Simulation summary

beta-Si3N4 (space group P63/m), Si on N's site next to interstitial H, on the N site with 3 Si neighbours at a mean 1.74 Å, net spin 1 μB at charge -1 and 0 μB at charge -2, in a metastable form at charge -1 by r2SCAN (remark: one charge is never the lowest (negative U); the pair isn't bound at some charges; such values missed their lab check) -> FWHM at 0 K of the luminescence from hole capture by a centre of charge -2 0.53 eV
t-Hf₀.₅Zr₀.₅O₂ (101) slab in vacuum (P42/nmc, 6 cation layers), indexed on a 3.6 × 3.6 × 5.2 Å cell, Hf and Zr in alternate planes, 1×2 cell, bare, doped with 2 La for Hf and 1 O vacancy per 90 Å² cell, dopants in the outermost cation layer at the face with the lower vacuum level before doping by PBEsol on r²SCAN+rVV10 geometries (remark: not checked against measurements) -> La solution energy with hexagonal La₂O₃ as reactant and monoclinic HfO₂ as product -1.481 eV per La, change in the vacuum-level step ΔE_vac due to doping (high-E_vac minus low-E_vac surface, labeled before doping) 0.64 eV
initially bare tetragonal SrTiO3(001), SrO-ended, after replacing 7.4 O per nm² by S, reaction O(surface) + H2S(g) → S(surface) + H2O(g), 1.21 nm² cell by rev-vdW-DF2//r²SCAN+rVV10 (remark: not checked against measurements; a rebuilt layer, which a real surface needn't reach) -> average ΔE of reaction over the coverage range from zero to the present coverage -0.20 eV, coverage-averaged reaction energy, 5.0 nm⁻² → this coverage 0.73 eV
clean Ag(111) single-crystal surface, ordered monolayer of the carboxylic acid C12H24O2 (R-COOH → RCOO* + ½ H2, R = undecyl), coverage 3.97 molecules nm⁻², 2 per surface cell by optB88-vdW on rev-vdW-DF2 geometries (remark: not checked against measurements) -> reaction energy per molecule relative to the uncoated surface and gas-phase molecules (negative = favorable) -1.56 eV
binding of neutral C₆H₈O₇ to [WO(OH)₃(H₂O)₂] in water yielding [WO(C₆H₆O₇)(OH)(H₂O)] and 3 H₂O, ligand, in any protonation state: citrate by r²SCAN-D4/SMD//B3LYP-D4 with no outer waters (remark: not checked against measurements, and ωB97M-V/SMD's mean absolute error on binding constants is 9.3 log units) -> log_10 K (25 °C) 7.9
intermediate 2 of the aqueous Ge(OH)₃-OGe(OH)₃ + HF reaction (Ge-O bond breaking, cluster model of GeO₂), 6 further explicit waters, etchant at 1 mol/L, associative path; at this point: adduct by ωB97M-V/SMD//B3LYP-D4 -> Ge-O Wiberg bond order (bond to the leaving group) 0.40, central Ge atomic charge (IAO) 1.78 e, IAO partial charge of the leaving oxygen atom -0.81 e, Wiberg bond index (WBI) for the new Ge-F bond 0.52
gas-phase dissociation SbCl3(PMe3)⁻ → SbCl2(PMe3)⁻ + Cl by ωB97M-V//ωB97X-D3(BJ) (remark: not checked against measurements) -> ΔE_diss(0 K) 2.74 eV
NH₃* → NH₂* + H* on Ru(0001) at a precoverage of 1.3 COD per nm², 1.59 nm² cell, cod: 1,5-cyclooctadiene by optB88-vdW//rev-vdW-DF2 (remark: the same calculation in rev-vdW-DF2 missed its lab check on clean surfaces' barriers; the clean surface's cell may differ in width) -> ΔETS relative to the clean surface (gas-phase reference for both) 0.25 eV
uncovered (111) face of aluminum, F atom (bonded to Al of the surface; one of 2 alike) of reacted XeF2 (split into Xe (with no bond to the surface) and 2 × F (on Al)), 0.91 nm⁻² coverage by PBEsol ΔSCF on r²SCAN+rVV10 geometries (remark: not checked against measurements; other products may be lower) -> F 1s BE shift (after adding the work function of the surface without adsorbates, reference: F attached to Xe in XeF₂ vapor) -3.45 eV
silanol-terminated SiO₂ (α-cristobalite, (101) face) with 4.9 single ≡Si–OH sites per nm², C atom (bonded to H, O and 2 C) of intact adsorbed InMe2(OiPr), 0.61 nm⁻² coverage by PBEsol ΔSCF on r²SCAN+rVV10 geometries (remark: not checked against measurements; at best metastable, as a reacted form is lower) -> core-level C 1s binding-energy shift (relative to C bonded to H, O and 2 C in gaseous InMe2(OiPr)) 0.42 eV
CH₃CH₂I* dissociation to CH₂CH₂I* and H* on the Ir(111) surface with 1.9 preadsorbed EtCp ligands per nm², periodic surface cell of 1.61 square nanometres by harmonic transition-state theory on rev-vdW-DF2 (remark: this method missed its lab check on clean surfaces' barriers; any barrier to entering the layer is left out; further bonds break past the saddle) -> log10 of the reactive sticking coefficient at 300 °C, neglecting site blocking by the layer 0.0
Ir interstitial in a-Al₂SiO₅, charge +1, Fermi level at the gap centre, ⟨lowest-energy site⟩ averaged over the simulation cells by PBEsol on r²SCAN geometries (remark: not checked against measurements; a learned potential made the glass) -> incorporation energy with respect to bulk Ir 4.06 eV, solution energy relative to a free iridium atom -4.32 eV
H interstitial in amorphous In-Zn-O (In:Zn = 1:3), independent structural model 6 with 153 atoms by r²SCAN + transition-state theory (remark: a learned potential made the glass; not checked against measurements) -> isotope ratio of diffusion coefficients DH/DD at T = 200 °C 1.7
amorphous TiSi2O6, one CO molecule by transition-state theory on PBE0-D3(BJ) on r²SCAN+rVV10 geometries (remark: not checked against measurements; a learned potential made the glass; uncertain by an order of magnitude or more; a real film may be far more permeable) -> base-10 logarithm of the dilute-gas permeability P in mol/(m s Pa) at 25 °C, median across 5 cells -34.0, base-10 logarithm of the dilute-gas permeability P in mol/(m s Pa) at 200 °C, median across 5 cells -27.3, base-10 logarithm of the dilute-gas permeability P in mol/(m s Pa) at 400 °C, median across 5 cells -23.8, base-10 logarithm of the dilute-gas permeability P in mol/(m s Pa) at 900 °C, median across 5 cells -20.2
the reaction PtF6* → PtF5* + F* on Pt(111) by rev-vdW-DF2 -> r(Pt···F) of the scissile bond in the transition structure 2.61 Å, imaginary frequency of the transition state (magnitude, rigid slab) 119 cm⁻¹, Bader charge on the adsorbate in the transition state (net) -1.30 e, zero-point energy correction to the forward activation energy -0.03 eV
Ge(111) with 100% of its topmost atoms present as Ge–H (one H each), band of the bend of GeH bonded to three Ge (8 modes per cell) at the reacting site after the step Ge-H* + MoO2Cl2 → Ge-MoO2Cl* + HCl, slab model with a cell area of 1.2 nm² by rev-vdW-DF2 (remark: the product may have lower forms) -> intensity-weighted mean harmonic frequency 537 cm⁻¹
HfZrO₄ (space group Pc, #7), Y-for-Zr substitution (Y_{Zr}), polar orthorhombic phase, Hf and Zr in alternate (001) planes, charge 0, spin 1/2, about C1 symmetry, nucleus: Zr with 7 O at 1.98 to 2.27 Å, 3.12 Å from the atom with the most spin by HSE06 (remark: a lower, rearranged state exists; the isotropic part is numerically unsure by about 3 MHz; the isotropic part lacks core polarization) -> isotropic component of the ⁹¹Zr hyperfine tensor 3.05 MHz
gas-phase ligand exchange between MoF₅ and Al(N(CH₃)₂)3 to form Mo(N(CH₃)₂)F₄ and Al(N(CH₃)₂)2F by PW6B95-D3(BJ)//ωB97X-D3(BJ) (remark: not checked against measurements) -> reaction enthalpy ΔHr (298 K) -159.8 kJ mol⁻¹
C dangling bond (backed by three Si, a C adatom over a second-layer C) with added Cl near the interface of SiO2 on the polar faces of 4H-SiC, 0.4 Å into the amorphous SiO₂ from interface 1, the Si face (0001) of 4H-SiC against SiO₂ by HISS (remark: one site in one model; the site was built around H, so may be tight; a lower structure may be missing; the passivant also bonds to other atoms; the defect moves or rebonds away from this site; not checked against measurements) -> E_bind relative to an isolated Cl atom (Fermi energy at the 4H-SiC VBM, positive for exothermic binding) 2.53 eV
Mo (space group Im3̄m, #229), ordered Cd-for-Mo substitution (1 per 16 Mo sites), charge-neutral Mo₁₅Cd cell with Pm-3m symmetry by PBEsol -> average lattice parameter a referred to the host unit cell 3.144 Å
wet chemical oxidation of the Si-Ge bond in SiGe (cluster model SiH(GeH₃)(OH)-GeH₃) by aqueous H₂SO₅, microsolvated by 3 additional waters, 1 M etchant with its components preassociated, oxidation via a stepwise route by ωB97M-V/SMD//B3LYP-D4 (remark: this method missed its lab check; the change with temperature is unreliable; probably too high, as this functional overestimates saddles with a long O-O bond; ωB97M-V's barriers for Ge and SiGe are far above those from measured etch rates) -> Gibbs energy of activation at 80 °C taken as the largest increase from the reactants or any preceding minimum 103.0 kJ mol⁻¹, common logarithm of the transition-state theory (TST) rate per bond per second with 1 molar pre-associated etchant at 80 °C -2.4, Gibbs energy of activation at 130 °C taken as the largest increase from the reactants or any preceding minimum 111.8 kJ mol⁻¹, common logarithm of the transition-state theory (TST) rate per bond per second with 1 molar pre-associated etchant at 130 °C -1.6
amorphous oxide of In and Zn in the atomic ratio 5:1, O atom (bonded to 2 In and 1 Zn; 2.50 Å from the defect) at interstitial H (charge -1; as H on metal; nearest metals In at 1.8 Å, In at 1.9 Å, Zn at 2.2 Å, Zn at 3.5 Å and In at 3.5 Å) by LAK on r²SCAN geometries (remark: such values missed their lab check; a learned potential made the glass; usually not the lowest form at this charge) -> nuclear quadrupole coupling constant C_Q of ¹⁷O 2.73 MHz
OH-terminated α-Al₂O₃(0001) with 15.3 bridging OH nm⁻², band of the bend of OH bonded to two Al (the highest in wavenumber of 4 such; one mode per cell) at the reacting site after the step O-H* + MoCl5 → O-MoCl4* + HCl, slab model with a cell area of 1.4 nm² by r²SCAN+rVV10 (remark: such values missed their lab check in r2SCAN+rVV10; the product may have lower forms) -> harmonic wavenumber 966 cm⁻¹, harmonic wavenumber after deuteration (H → D) 736 cm⁻¹
AlP (F-43m) with Te on 3.12% of the P sites (7.6×10²⁰ cm⁻³), periodic array of neutral dopants, at the undoped r2SCAN lattice by r2SCAN (remark: the same calculation in HSE06 missed its lab check) -> change in the electron optical mass on including SOC (rigid bands of the undoped host filled with as many electrons) 0.0 %